Formula & Space group & Case & Functional & Result \\
\hline
Rb2PaWO6 & Fm-3m & - & DFT (r2SCAN) & mean atoms-in-molecules (AIM) charge on Rb 0.83 e; mean atoms-in-molecules (AIM) charge on Pa 2.88 e; mean atoms-in-molecules (AIM) charge on W 2.90 e; mean atoms-in-molecules (AIM) charge on O -1.24 e \\
CrNi5 & Cmmm, orthorhombic & - & DFT (r2SCAN) & ε1 at 633 nm -12; ε″(633 nm) 28 \\
Bi4O11V2 & P2_1, monoclinic & - & DFT (r2SCAN) & calculated Eg (direct) 2.97 eV; calculated Eg (with SOC) 2.89 eV \\
RbPuTiBr6 & Cc & - & r2SCAN+U+rVV10 & minimum titanium–bromine bond distance d_min 2.71 angstrom; minimum plutonium–bromine bond distance d_min 2.87 angstrom; minimum rubidium–bromine bond distance d_min 3.36 angstrom \\
MnO6PbPt & P-31c, trigonal & - & DFT (r2SCAN) & in-plane (ab) hole effective mass 10 m_0; hole effective mass along the c axis 1.9 m_0 \\
B2Co5ZnZr2 & P4/mbm, tetragonal & - & DFT (r2SCAN) & Fermi-level density of states 0.24 per eV per atom \\
ScSe3U & Cmcm, orthorhombic & - & hybrid DFT (HSE06) & calculated band gap 0.00 eV \\
CuMg2O6Te & P1, triclinic & - & DFT (r2SCAN) & electron mass 6° off the a-axis 8.9 m_0; electron m* at 8° relative to the c axis 17 m_0 \\
AsMgPd5 & P4/mmm, tetragonal & - & DFT (r2SCAN) & calculated band gap 0.00 eV \\
Mg4RhIn3 & P4/mmm & - & DFT (r2SCAN) & ε1 at 633 nm -22; ε″(633 nm) 16 \\
MgIn6WO12 & P-1 & - & hybrid DFT (HSE06) & calculated Eg (direct) 0.51 eV \\
AgBi2CuMg2 & Pm, monoclinic & - & DFT (r2SCAN) & plasma frequency 2.76 eV; RMS Fermi velocity 6.59 ×10⁵ m/s; ρ0 × λ 44.6 ×10⁻¹⁶ Ω m²; minimum unscreened plasma frequency 2.67 eV; maximum Drude plasma frequency 2.88 eV; resistivity scaling figure of merit ρλ for the best axis 40.6 ×10⁻¹⁶ Ω m² \\
Cs3LiNp3Se8 & R-3m, rhombohedral & Np-237 Moessbauer spectrometry & r2SCAN+rVV10 & δIS (Np, rel. to NpAl2) 0.00 mm/s \\
AgAl2Ta & P4/mmm, tetragonal & - & DFT (r2SCAN) & colour parameter L* 73; CIELAB a* -1; colour coordinate b* -2; CIELAB chroma C* 2 \\
Au2MnZn & P4/mmm, tetragonal & - & DFT (r2SCAN) & minimum gold–zinc bond distance d_min 2.76 angstrom; minimum manganese–gold bond distance d_min 2.76 angstrom \\
Y3PtAgAuIn3 & P-6 & - & DFT (r2SCAN) & Au 5d electron count per atom (filled states) 9.5; DOS-weighted average of E − EF over occupied Au 5d states -5.03 eV; In 5s electron count per atom (filled states) 1.2; DOS-weighted average of E − EF over occupied In 5s states -5.96 eV; In 5p electron count per atom (filled states) 2.4; DOS-weighted average of E − EF over occupied In 5p states -2.59 eV \\
Ca2NiRh3Ga4 & P-4m2 & - & DFT (r2SCAN) & unscreened intraband plasma energy 4.12 eV; unscreened plasma energy (minimum over polarisation directions) 3.35 eV; ħω of the lowest plasmon 13.65 eV; localized surface plasmon resonance quality factor −ε1/ε2 at 633 nm 0.63; solar absorptance αs (opaque) 34 %; luminous transmittance of a 10 nm thick film 30 % \\
BiCsPbTe3 & P2_1/m, monoclinic & - & r2SCAN+rVV10 & Cs 5p electron count per atom (filled states) 6.0; band center ε_5p − E_VBM of occupied Cs states -9.03 eV; Pb 6s electron count per atom (filled states) 1.8; band center ε_6s − E_VBM of occupied Pb states -8.04 eV; Pb 6p electron count per atom (filled states) 2.1; Bi 6s electron count per atom (filled states) 2.0 \\
HgTcF5 & C2/c & - & DFT (r2SCAN) & atomic volume 15.3 Å³/atom \\
Ga3Zn3Zr2 & Pmmm, orthorhombic & - & DFT (r2SCAN) & N_4d(EF) of Zr in states/(eV·Zr atom) 0.62; N_3d(EF) of Zn in states/(eV·Zn atom) 0.010; N_4s(EF) of Ga in states/(eV·Ga atom) 0.010; N_4p(EF) of Ga in states/(eV·Ga atom) 0.14 \\
CsLuMnS3 & Cmcm, orthorhombic & - & r2SCAN+rVV10 & splitting between the top valence band and the next same-spin band 0.00 eV \\
Cu2Pd5Pt & Pbam, orthorhombic & - & DFT (r2SCAN) & Fermi-level density of states 1.01 per eV per atom \\
AlPt2Zn & P4/mmm, tetragonal & - & DFT (r2SCAN) & 450 nm reflectance 43 %; 550 nm reflectance 48 %; 633 nm reflectance 57 %; 650 nm reflectance 58 % \\
Au7GaZn2 & C2/c, monoclinic & - & DFT (r2SCAN) & N_5d(EF) of Au in states/(eV·Au atom) 0.081; N_3d(EF) of Zn in states/(eV·Zn atom) 0.006; N_4s(EF) of Ga in states/(eV·Ga atom) 0.082; N_4p(EF) of Ga in states/(eV·Ga atom) 0.44 \\
Cu2LaZr & P4/mmm, tetragonal & - & DFT (r2SCAN) & 450 nm reflectance 42 %; 550 nm reflectance 50 %; 633 nm reflectance 53 %; 650 nm reflectance 53 % \\
Ag3F18Sb2 & P2_1/c, monoclinic & - & r2SCAN+rVV10 & net spin moment 0.00 μ_B/atom \\
GdPS4 & I4_1/acd, tetragonal & Gd-155 Moessbauer spectrometry & DFT (r2SCAN) & average Mössbauer isomer shift (IS) referenced to a source in a matrix of SmPd3 0.63 mm/s \\
NaMoO(PO4) & C2/c & - & r2SCAN+U & EFG Vzz (Na) 1.39 ×10²¹ V/m²; Na quadrupolar asymmetry parameter ηQ 0.77; magnitude of CQ(Na) 3.50 MHz; highest zero-field quadrupole resonance frequency of the Na nuclei 1.91 MHz; EFG Vzz (Mo) -16.9 ×10²¹ V/m²; Mo quadrupolar asymmetry parameter ηQ 0.53 \\
BaZnNiF7 & P21/c & - & r2SCAN+U & opposite-spin valence band edge below the VBM 0.13 eV; opposite-spin conduction band edge above the CBM 1.58 eV \\
Cs2In6Ge3Te14 & P-3m1 & - & r2SCAN+rVV10 & calculated band gap 0.77 eV \\
Ni5P4Ti3 & Pm, monoclinic & - & DFT (r2SCAN) & absorption cross section per unit volume of a small sphere in water from 400 to 700 nm 13 μm²/μm³; absorption cross section per unit volume of a small sphere in water from 700 to 1350 nm 5.1 μm²/μm³ \\
C12H13CuN3O6 & P-1, triclinic & - & r2SCAN+rVV10 shifted to the HSE06 gap & static index of refraction (electronic only) 1.92; optical permittivity ε_opt 3.67; refractive index at 589 nm 2.14; Δn (long-wavelength limit) 0.684; Δn(589 nm) 1.097; photon energy hν at the 1 per micron onset of direct absorption 2.55 eV \\